1. glassy AlF3, reaction Al* + 3 F* + 3 HCOOH(g) → Al vacancy + Al(HCOO)3(g) + 3 HF(g) at a top Al atom (originally bonded to 5 F), 1.39 nm² supercell: ωB97M-V//r2SCAN+rVV10 (remark: r2SCAN+rVV10 missed its lab check on which materials etch; one site of one small amorphous model) overall reaction energy per atom removed 4.01 eV
2. gas-phase reaction BH2I → BHI + H: CCSD(T)//PBE0-D3(BJ) (remark: not checked against measurements) Δ_rH(298 K) 431.7 kJ/mol
3. Ca5Pd6Ge6 (Im-3m), r2SCAN structure: r²SCAN Sharvin conductance per unit area through the (001) plane 0.350 ×10¹⁵ S/m², Sharvin conductance per unit area through the (110) plane 0.358 ×10¹⁵ S/m², Sharvin conductance per unit area through the (111) plane 0.326 ×10¹⁵ S/m²
4. process e⁻ + Ti(NH2)3 → Ti(NH2)2⁻ + NH2 (DEA, gas phase): CCSD(T)//ωB97X-D3(BJ) (remark: not checked against measurements; spin-contaminated) minimum energy thermochemically required for the reaction at 0 K 3.72 eV
5. amorphous SiO2 with 4.1 OH per 100 Å² of surface, reaction O-H* + Hf(MeCp)2Me2 → O-Hf(MeCp)2Me* + CH4 (Hf(MeCp)2Me2 = dimethylbis(methylcyclopentadienyl)hafnium) at a full inhibitor layer of (dimethylamino)trimethylsilane (bound by SiMe3(NMe2) + H* → SiC3H9* + C2H7N; 2.8 per nm²), less one molecule per cell,, surface cell area 1.45 nm²: HSE06-D3(BJ)//r2SCAN+rVV10 (remark: not checked against measurements; one patch of a glass that a learned potential made; the slab has a lower form) E_TS − E(separated reactants) 0.32 eV, activation barrier from the adsorbed state 1.28 eV, shift of the transition-state energy by the inhibitor, inhibited less uninhibited surface, each at its best site 0.91 eV, reaction energy to the adsorbed products, relative to the separated reactants -1.41 eV, overall reaction energy, separated reactants to separated products -1.94 eV
6. bixbyite Y2O3, N at the O position neighboring a missing Y atom, lowest-energy configuration for each charge state: r²SCAN (remark: not checked against measurements) lowest of the three principal elastic dipole components, charge +2, Fermi level pinned to the VBM (positive = lattice dilation) -0.6 eV, intermediate principal value of the elastic dipole tensor (positive = expansive) for charge state +2, Fermi level at the VBM 3.4 eV, largest principal value of the elastic dipole tensor in charge state +2 with the Fermi level at the VBM (positive for lattice expansion) 6.2 eV
7. gas-phase reaction MnCp(CO)2(NMe3) → MnCp(CO)(NMe3) + CO: ωB97M-V//PBE0-D3(BJ) (remark: this method missed its lab check; unsure, as CCSD(T) disagrees; a ground state's spin is unsure) ΔH_diss(298 K) of the bond 137.6 kJ/mol, reaction free energy at 298 K and 1 bar 79 kJ/mol, reaction free energy at 500 K and 1 bar 40 kJ/mol, reaction free energy at 700 K and 1 bar 1 kJ/mol
8. the gas-phase reaction Zn(vinyl)Cl → ZnHCl + C2H2: r2SCAN-D4//PBE0-D3(BJ) (remark: not checked against measurements) H_TS − H_reactants at 298 K, single step 244.3 kJ/mol
9. gas-phase reaction Ru(chd)(CO)2 + SiH3OH → RuH(OSiH3)(chd)(CO)2, second reactant: a molecular model of a lone silanol, in its smallest model; surface modeled: silica; chd: 1,3-cyclohexadiene: ωB97X-D3(BJ) ΔS‡ (298 K, 1 bar, singlet path, vs. separated reactants) -180.0 J/(mol K), ΔZPVE from the separated reactants to the singlet TS -5.4 kJ/mol
10. low-density a-InGaZnO4 (ρ = 4.75 g/cm³), O atom (bonded to 4 In; 2.72 Å from the defect) at an O vacancy holding one H (charge -1; as H on metal; the missing O was bonded to 3 In; nearest metals In at 2.0 Å, In at 2.6 Å, In at 2.9 Å, Zn at 3.1 Å and In at 3.6 Å): r²SCAN (remark: not checked against measurements; a learned potential made the glass; metals trap two of the electrons, and in HSE06 such forms are almost never as stable as charge +1; without the cell's charged background, about 0.2 eV higher per unit of positive charge; with the core hole its sign may differ) ΔE_B(O 1s, initial state) with respect to the pristine-film O average 0.51 eV, initial-state chemical shift of the O 1s XPS binding energy from the same atom's defect-free value 0.40 eV
11. bcc Mo Σ5 (210)[001] symmetrical tilt grain boundary with Mn impurity, solute concentration at the boundary of 1 atom/0.89 nm²: r²SCAN (remark: this method missed its lab check) min E_seg vs. substitutional solute in bulk Mo (E_seg < 0: segregation favored) -0.46 eV
12. W native oxide, modeled as a-WO3 with 4.1 OH/nm², reaction O-H* + HfCp2Cl2 → O-Hf(C5H5)2Cl* + HCl (HfCp2Cl2 = dichlorobis(cyclopentadienyl)hafnium), surface cell area 1.46 nm²: rev-vdW-DF2//r2SCAN+rVV10 (remark: r2SCAN+rVV10 missed its lab check on barriers; a lower path may exist; a structure isn't fully relaxed; one patch of a glass that a learned potential made) activation barrier from the adsorbed state 0.67 eV, E_TS − E(separated reactants) -0.22 eV
13. a-ZrO2 on a-SiO2, Zr atom (bonded to 6 O at 1.97 to 2.38 Å; 2.8 Å into the amorphous ZrO2 from the interface) in a stack: r2SCAN ΔSCF on HSE06 geometries (remark: atoms' shifts narrowly missed their lab check; one small model of the interface) Zr 3d XPS peak shift towards higher binding energy from the average position inside the amorphous ZrO2 0.20 eV
14. Mn–Sr pair (neutral atoms, isolated), interaction energy as a fraction of the bare internuclear repulsion, lowest state identified: scalar-relativistic r2SCAN (remark: not checked against measurements) V(r)/[Z₁Z₂e²/(4πε₀r)] at a separation of 0.6 Å 0.0389, V(r)/[Z₁Z₂e²/(4πε₀r)] at a separation of 0.7 Å 0.0268, V(r)/[Z₁Z₂e²/(4πε₀r)] at a separation of 0.8 Å 0.0179, V(r)/[Z₁Z₂e²/(4πε₀r)] at a separation of 0.9 Å 0.0119, V(r)/[Z₁Z₂e²/(4πε₀r)] at a separation of 1 Å 0.00822, V(r)/[Z₁Z₂e²/(4πε₀r)] at a separation of 1.1 Å 0.00566
15. clean C54-TiSi2(001), reaction HfCl4 → HfCl4* (between the inhibitors) at a full inhibitor layer of bis(dimethylamino)dimethylsilane (bound by SiMe2(NMe2)2 → SiC4H12N* + C2H6N*; 1.3 per nm²), surface cell area 1.57 nm²: optB88-vdW//r2SCAN+rVV10 (remark: not checked against measurements; the slab has a lower form) reaction energy to the adsorbed products, relative to the separated reactants -2.70 eV
16. bare CoSi2(111), ending in a Si-Co-Si trilayer, surface Si atom (bonded to 3 Co and 3 Si, and to F of the adsorbate; 0.6 Å above the adsorbate-free surface's top heavy atom) beside reacted MoF6 (split into F4Mo (on Co and Si) and 2 × F (on Si)), coverage 0.91 per nm²: PBEsol ΔSCF on r2SCAN+rVV10 geometries (remark: its lab check passed, but had no case like this; other products may be lower) Si 2p3/2 core-level binding energy (CLBE, Fermi-level reference, aligned to one measured peak) 100.53 eV, Si 2p3/2 BE shift from the substrate signal 0.96 eV
17. clean, 2×1-reconstructed (001) face of silicon, band of the symmetric Ge-H stretch of GeH2 bonded to Ge (one mode per cell) at the reacting site after the step Ge2H6(g) → Ge2H5* + H* (at neighbouring atoms of two dimers in one row (bare Si and bare Si)), 2.4 nm² surface cell: rev-vdW-DF2 (remark: not checked against measurements; the product may have lower forms) IR intensity per cell with the field normal to the surface 21 km/mol
18. lone indium atom on a free-standing one-layer 1T-ZrS2 membrane with one missing S atom in the top face, transition state for permeation through the layer: r2SCAN+rVV10 (remark: the spin state depends on the k-mesh; the saddle is unconfirmed) local magnetic moment on the In atom from Hirshfeld partitioning 0.01 μ_B, total magnetic moment 1 μ_B
19. AlCpCl2 adsorbed on Al-terminated Al3Ti(110): rev-vdW-DF2 ΔZPE of adsorption -0.02 eV, Bader net charge Q_ads -1.32 e, work-function difference between the surface with and without the adsorbate, one adsorbate per 1.4 nm² -0.06 eV, largest harmonic frequency of the adsorbed species 3131 cm^-1
20. In-Ga-Zn oxide (amorphous, 1:2:1 metal atomic ratio), Zn atom (neighbours O at 1.88, 1.99, 2.05 and 2.10 Å; nearest metal Ga at 2.92 Å; 3.76 Å from the defect) at interstitial H (charge +1; as a hydroxyl; nearest metals Ga at 2.4 Å, Ga at 2.4 Å, Ga at 2.7 Å, Ga at 2.8 Å and Ga at 3.2 Å): r²SCAN (remark: not checked against measurements; a learned potential made the glass; includes a lasting rearrangement of the glass; without the cell's charged background, about 0.2 eV higher per unit of positive charge; with the core hole its sign may differ) ΔE_B(Zn 1s, initial state) with respect to the pristine-film Zn average 0.23 eV, initial-state chemical shift of the Zn 1s XPS binding energy from the same atom's defect-free value 0.42 eV
21. aqueous cleavage of the Si-N bond of Si(NH2)3-NHSiH3 (a cluster model of silicon nitride) by acetic acid, explicit solvation by 3 further H2O, 1 mol dm⁻³ etchant, by an associative mechanism: ωB97M-V/SMD//B3LYP-D4 (remark: this method missed its lab check; probably overstates the barrier, as another protonated group would leave first; ωB97M-V's Si-N barriers are far below those from measured etch rates) largest free energy barrier at 25 °C measured from the reactants or any preceding on- or off-pathway minimum 91.5 kJ/mol, log10 of the per-bond transition state theory rate in s⁻¹ at 25 °C in 1 M etchant -3.2
22. SiC (4H polytype, (000-1) face, H-covered), neutral P atom on C's site, cell area 0.98 nm²: r2SCAN+rVV10 (remark: a state is metallic, and so sensitive to the k-mesh) mean length of the P atom's bonds to the host (in the third atomic layer) 2.17 Å, mean length of the P atom's bonds to the host (in the fifth atomic layer) 2.15 Å
23. (0001)-oriented wurtzite Al0.75Sc0.25N between short-circuited tantalum-terminated TaN(111) electrodes, single-domain film of 8 cation layers, zigzag-chain ordering of the minority cation, abrupt interfaces, rocksalt TaN coherently strained to the film: PBEsol on r2SCAN+rVV10 geometries (remark: not checked against measurements; an electrode reconstructed) out-of-plane electric field in the film (negative when opposite to the polarization) 1.1 MV/cm
24. AlH adsorbed on Al-terminated γ-TiAl(110): rev-vdW-DF2 Bader net charge Q_ads -0.21 e, work-function difference between the surface with and without the adsorbate, one adsorbate per 1.37 nm² 0.11 eV, largest harmonic frequency of the adsorbed species 1844 cm^-1
25. bare α-Al2O3(0001), surface Al atom (bonded to 3 O, and to C of the adsorbate; 0.7 Å above the adsorbate-free surface's top heavy atom) beside reacted SiMe3(OH) (split into C2H7OSi (on Al and O) and CH3 (on Al)), coverage 0.73 per nm²: r2SCAN on r2SCAN+rVV10 geometries (remark: other products may be lower) net Bader charge of the aluminum atom in the ground state 2.43 e, QTAIM charge of Al in the presence of the core hole, including the hole's charge 2.77 e
26. Ti(CH3)* → Ti(CH2)* + H* on N/Ti-terminated TiN(100): r2SCAN+rVV10//rev-vdW-DF2 (remark: the same calculation in rev-vdW-DF2 missed its lab check; the program warned about an electronic state; the barrier may be too low, as DFT didn't follow the whole path; the top lies below the separated reactants or products) activation energy (E_a) relative to the adsorbed reactant state 0.64 eV
27. Si–Si bond scission by NH2O⁻ in water for the silicon model cluster SiH2(SiH3)–SiH3, explicit solvation by 3 further H2O, 1 mol dm⁻³ etchant, by an associative mechanism: r2SCAN-D4/SMD//B3LYP-D4 (remark: this method missed its lab check; the change with temperature is unreliable) log10 of the per-bond transition state theory rate in s⁻¹ at 80 °C in 1 M etchant 1.9
28. the gas-phase reaction Si(iBu)Cl3 → SiHCl3 + Me2C=CH2: r2SCAN-D4//PBE0-D3(BJ) (remark: not checked against measurements) ΔH_rxn at 298 K 126.0 kJ/mol
29. an isolated pair of neutral Pd and Ir atoms, lowest electronic state found, relative to the separate atoms: scalar-relativistic ωB97M-V (remark: not checked against measurements; lacks spin-orbit coupling, which matters here) potential energy of interaction with the atoms 1.8 Å apart 4.026 eV, potential energy of interaction with the atoms 2 Å apart 0.102 eV, potential energy of interaction with the atoms 2.2 Å apart -1.158 eV
30. substrate-free HfO2 film 2 cation layers thick, cut parallel to the (111) plane of the monoclinic P21/c crystal, H2O uptake: 4 per 49 Å² per face: one-shot HSE06 on r2SCAN+rVV10 orbitals and geometries (remark: not checked against measurements) formation energy relative to monoclinic P21/c bulk and gas-phase H2O at 0 K -50.6 meV per cation
31. In-Ga-Zn oxide (amorphous, 2:1:3 metal atomic ratio), O atom (bonded to 2 In and 2 Zn; to 2 In and 1 Zn without the defect; 3.80 Å from the defect) at an O vacancy (charge 0; the missing O was bonded to 2 In and 2 Zn; nearest metals Zn at 1.6 Å, In at 1.7 Å, In at 2.4 Å, Zn at 2.4 Å and Zn at 3.7 Å): r²SCAN (remark: such values missed their lab check; a learned potential made the glass; the sign means little, as η is near 1) ¹⁷O QCC (C_Q) 3.32 MHz, electric-field-gradient (EFG) asymmetry η 0.93
32. gaseous Ti(NMe2)(OH)2, name: (dimethylamido)dihydroxotitanium: ωB97M-V without VV10//ωB97X-D3(BJ) dipole moment 0.89 D